Simulation summary

Al(CH3CH(CH2)CH3)2(iPr-amd) adsorbed on Al/Ni-terminated NiAl(110) (iPr-amd: N,N'-diisopropylacetamidinate) was studied in detailed balance with unit sticking on rev-vdW-DF2 (remark: this method missed its lab check on binding energies), where its common logarithm of the desorption rate coefficient k_des in s⁻¹ at 200 °C equals 7.7, its common logarithm of the desorption rate coefficient k_des in s⁻¹ at 300 °C equals 9.6 and its common logarithm of the desorption rate coefficient k_des in s⁻¹ at 400 °C equals 11.0.

Within detailed balance with unit sticking on r2SCAN+rVV10//rev-vdW-DF2, surface-bound SiH2I2 on (10-11)-oriented hexagonal MoSi2 with silicon termination (remark: the same calculation in rev-vdW-DF2 missed its lab check on binding energies) is found to have a common logarithm of the desorption rate coefficient k_des in s⁻¹ at 200 °C of 10.6, a common logarithm of the desorption rate coefficient k_des in s⁻¹ at 300 °C of 11.6 and a common logarithm of the desorption rate coefficient k_des in s⁻¹ at 400 °C of 12.3.

Within detailed balance with unit sticking on r2SCAN+rVV10//rev-vdW-DF2, SiCl3N(C(CH3)(NCH(CH3)2))(CH(CH3)2) adsorbed on the mixed Ni/Si termination of NiSi(111) (remark: the same calculation in rev-vdW-DF2 missed its lab check on binding energies; a lower, chelated state may have been missed) is found to have a common logarithm of the desorption rate coefficient k_des in s⁻¹ at 200 °C of 7.3, a common logarithm of the desorption rate coefficient k_des in s⁻¹ at 300 °C of 9.5 and a common logarithm of the desorption rate coefficient k_des in s⁻¹ at 400 °C of 11.0.

Hacac* on Ir(111) (Hacac: acetylacetone (enol)) was studied in detailed balance with unit sticking on rev-vdW-DF2 (remark: this method missed its lab check on binding energies), where its common logarithm of the desorption rate coefficient k_des in s⁻¹ at 200 °C equals 3.9, its common logarithm of the desorption rate coefficient k_des in s⁻¹ at 300 °C equals 6.5 and its common logarithm of the desorption rate coefficient k_des in s⁻¹ at 400 °C equals 8.3.

Al(N(CH3)2)2F adsorbed on the Al/Rh-terminated RhAl(110) surface was studied in detailed balance with unit sticking on optB88-vdW//rev-vdW-DF2 (remark: the same calculation in rev-vdW-DF2 missed its lab check on binding energies), where its common logarithm of the desorption rate coefficient k_des in s⁻¹ at 200 °C equals -10.3, its common logarithm of the desorption rate coefficient k_des in s⁻¹ at 300 °C equals -5.1 and its common logarithm of the desorption rate coefficient k_des in s⁻¹ at 400 °C equals -1.5.

atomic F adsorbed on Mo/N-terminated β-Mo2N(001) was studied in detailed balance with unit sticking on optB88-vdW//rev-vdW-DF2 (remark: the same calculation in rev-vdW-DF2 missed its lab check on binding energies), where its common logarithm of the desorption rate coefficient k_des in s⁻¹ at 200 °C equals -41.8, its common logarithm of the desorption rate coefficient k_des in s⁻¹ at 300 °C equals -32.0 and its common logarithm of the desorption rate coefficient k_des in s⁻¹ at 400 °C equals -25.1.

Within detailed balance with unit sticking on rev-vdW-DF2, NbCl5 adsorbate on NbSi2(10-12), Si-terminated (remark: this method missed its lab check on binding energies) is found to have a common logarithm of the desorption rate coefficient k_des in s⁻¹ at 200 °C of -8.2, a common logarithm of the desorption rate coefficient k_des in s⁻¹ at 300 °C of -3.6 and a common logarithm of the desorption rate coefficient k_des in s⁻¹ at 400 °C of -0.4.

Al(CH3)Br2* on Al/Sc-terminated Al3Sc(111) was studied in detailed balance with unit sticking on r2SCAN+rVV10//rev-vdW-DF2 (remark: the same calculation in rev-vdW-DF2 missed its lab check on binding energies; some starts fell apart, so it may be short-lived), where its common logarithm of the desorption rate coefficient k_des in s⁻¹ at 200 °C equals -3.4, its common logarithm of the desorption rate coefficient k_des in s⁻¹ at 300 °C equals 0.1 and its common logarithm of the desorption rate coefficient k_des in s⁻¹ at 400 °C equals 2.5.

the Al(CH3)3/Ni(111) adsorption system was studied in detailed balance with unit sticking on rev-vdW-DF2 (remark: this method missed its lab check on binding energies; some starts fell apart, so it may be short-lived), where its common logarithm of the desorption rate coefficient k_des in s⁻¹ at 200 °C equals 2.3, its common logarithm of the desorption rate coefficient k_des in s⁻¹ at 300 °C equals 4.9 and its common logarithm of the desorption rate coefficient k_des in s⁻¹ at 400 °C equals 6.8.

HCl* on Al/Co-terminated CoAl(110) was studied in detailed balance with unit sticking on optB88-vdW//rev-vdW-DF2 (remark: the same calculation in rev-vdW-DF2 missed its lab check on binding energies), where its common logarithm of the desorption rate coefficient k_des in s⁻¹ at 200 °C equals 11.2, its common logarithm of the desorption rate coefficient k_des in s⁻¹ at 300 °C equals 11.6 and its common logarithm of the desorption rate coefficient k_des in s⁻¹ at 400 °C equals 11.8.

PhEt adsorbed on Mo(321) (PhEt: ethylbenzene) was studied in detailed balance with unit sticking on optB88-vdW//rev-vdW-DF2 (remark: the same calculation in rev-vdW-DF2 missed its lab check on binding energies), where its common logarithm of the desorption rate coefficient k_des in s⁻¹ at 200 °C equals -7.8, its common logarithm of the desorption rate coefficient k_des in s⁻¹ at 300 °C equals -3.2 and its common logarithm of the desorption rate coefficient k_des in s⁻¹ at 400 °C equals 0.0.

CH3C(CH3)NCCH* on Co/Si-terminated CoSi(100) was studied in detailed balance with unit sticking on rev-vdW-DF2 (remark: this method missed its lab check on binding energies), where its common logarithm of the desorption rate coefficient k_des in s⁻¹ at 200 °C equals -7.6, its common logarithm of the desorption rate coefficient k_des in s⁻¹ at 300 °C equals -2.8 and its common logarithm of the desorption rate coefficient k_des in s⁻¹ at 400 °C equals 0.5.

Ru(cymene)(chd) adsorbed on Ru(10-11) (chd: 1,3-cyclohexadiene, cymene: p-cymene) was studied in detailed balance with unit sticking on r2SCAN+rVV10//rev-vdW-DF2 (remark: the same calculation in rev-vdW-DF2 missed its lab check on binding energies), where its common logarithm of the desorption rate coefficient k_des in s⁻¹ at 200 °C equals -8.4, its common logarithm of the desorption rate coefficient k_des in s⁻¹ at 300 °C equals -3.7 and its common logarithm of the desorption rate coefficient k_des in s⁻¹ at 400 °C equals -0.4.

C2H2 on the Si-terminated C49-TiSi2(021) surface (a < c < b) was studied in detailed balance with unit sticking on r2SCAN+rVV10//rev-vdW-DF2 (remark: the same calculation in rev-vdW-DF2 missed its lab check on binding energies), where its common logarithm of the desorption rate coefficient k_des in s⁻¹ at 200 °C equals -9.9, its common logarithm of the desorption rate coefficient k_des in s⁻¹ at 300 °C equals -5.2 and its common logarithm of the desorption rate coefficient k_des in s⁻¹ at 400 °C equals -1.9.

Within detailed balance with unit sticking on r2SCAN+rVV10//rev-vdW-DF2, NH3 adsorbed on the Al-terminated (110) surface of γ-TiAl (remark: the same calculation in rev-vdW-DF2 missed its lab check on binding energies; the slab's lower magnetic state isn't used) is found to have a common logarithm of the desorption rate coefficient k_des in s⁻¹ at 200 °C of 5.5, a common logarithm of the desorption rate coefficient k_des in s⁻¹ at 300 °C of 7.1 and a common logarithm of the desorption rate coefficient k_des in s⁻¹ at 400 °C of 8.2.

RhF6 adsorbed on Si-terminated MnP-type RhSi(011) (axes b < a < c) was studied in detailed balance with unit sticking on r2SCAN+rVV10//rev-vdW-DF2 (remark: the same calculation in rev-vdW-DF2 missed its lab check on binding energies), where its common logarithm of the desorption rate coefficient k_des in s⁻¹ at 200 °C equals -56.8, its common logarithm of the desorption rate coefficient k_des in s⁻¹ at 300 °C equals -44.2 and its common logarithm of the desorption rate coefficient k_des in s⁻¹ at 400 °C equals -35.4.

Within detailed balance with unit sticking on rev-vdW-DF2, the PtF5/Pt(111) adsorption system (remark: this method missed its lab check on binding energies) is found to have a common logarithm of the desorption rate coefficient k_des in s⁻¹ at 200 °C of -19.2, a common logarithm of the desorption rate coefficient k_des in s⁻¹ at 300 °C of -12.8 and a common logarithm of the desorption rate coefficient k_des in s⁻¹ at 400 °C of -8.3.

Within detailed balance with unit sticking on rev-vdW-DF2, the CH2NH/Rh(111) adsorption system (remark: this method missed its lab check on binding energies) is found to have a common logarithm of the desorption rate coefficient k_des in s⁻¹ at 200 °C of 0.1, a common logarithm of the desorption rate coefficient k_des in s⁻¹ at 300 °C of 3.2 and a common logarithm of the desorption rate coefficient k_des in s⁻¹ at 400 °C of 5.3.

AlH2(Me-amd)* on Al–Ir-terminated IrAl(110) (Me-amd: N,N'-dimethylacetamidinate) was studied in detailed balance with unit sticking on RPBE//rev-vdW-DF2 (remark: the same calculation in rev-vdW-DF2 missed its lab check on binding energies; a bond is so stretched that an adsorbate may be little more than its pieces), where its common logarithm of the desorption rate coefficient k_des in s⁻¹ at 200 °C equals -14.3, its common logarithm of the desorption rate coefficient k_des in s⁻¹ at 300 °C equals -8.8 and its common logarithm of the desorption rate coefficient k_des in s⁻¹ at 400 °C equals -5.0.

Within detailed balance with unit sticking on optB88-vdW//rev-vdW-DF2, Al(CH3CH(CH2)CH3)3 adsorbed on Al-terminated θ-CuAl2(001) (remark: the same calculation in rev-vdW-DF2 missed its lab check on binding energies; some starts fell apart, so it may be short-lived) is found to have a common logarithm of the desorption rate coefficient k_des in s⁻¹ at 200 °C of 3.7, a common logarithm of the desorption rate coefficient k_des in s⁻¹ at 300 °C of 6.3 and a common logarithm of the desorption rate coefficient k_des in s⁻¹ at 400 °C of 8.0.

HCN adsorbate on Al3Ta(110), Al-terminated was studied in detailed balance with unit sticking on r2SCAN+rVV10//rev-vdW-DF2 (remark: the same calculation in rev-vdW-DF2 missed its lab check on binding energies), where its common logarithm of the desorption rate coefficient k_des in s⁻¹ at 200 °C equals 2.8, its common logarithm of the desorption rate coefficient k_des in s⁻¹ at 300 °C equals 5.3 and its common logarithm of the desorption rate coefficient k_des in s⁻¹ at 400 °C equals 7.0.

Ta(CH3)3Cl2(ads) on nitrogen-terminated ε-TaN(10-11) was studied in detailed balance with unit sticking on rev-vdW-DF2 (remark: this method missed its lab check on binding energies; some starts fell apart, so it may be short-lived), where its common logarithm of the desorption rate coefficient k_des in s⁻¹ at 200 °C equals -15.9, its common logarithm of the desorption rate coefficient k_des in s⁻¹ at 300 °C equals -9.6 and its common logarithm of the desorption rate coefficient k_des in s⁻¹ at 400 °C equals -5.3.

N/Ti-terminated TiN(100) with adsorbed cyclo-CH2CH2CH2CH2CH2 was studied in detailed balance with unit sticking on r2SCAN+rVV10//rev-vdW-DF2 (remark: the same calculation in rev-vdW-DF2 missed its lab check on binding energies), where its common logarithm of the desorption rate coefficient k_des in s⁻¹ at 200 °C equals 10.5, its common logarithm of the desorption rate coefficient k_des in s⁻¹ at 300 °C equals 11.4 and its common logarithm of the desorption rate coefficient k_des in s⁻¹ at 400 °C equals 12.0.

Within detailed balance with unit sticking on rev-vdW-DF2, surface-bound SiBr3Cl on silicon-terminated tetragonal WSi2(112) (remark: this method missed its lab check on binding energies) is found to have a common logarithm of the desorption rate coefficient k_des in s⁻¹ at 200 °C of 12.1, a common logarithm of the desorption rate coefficient k_des in s⁻¹ at 300 °C of 12.8 and a common logarithm of the desorption rate coefficient k_des in s⁻¹ at 400 °C of 13.4.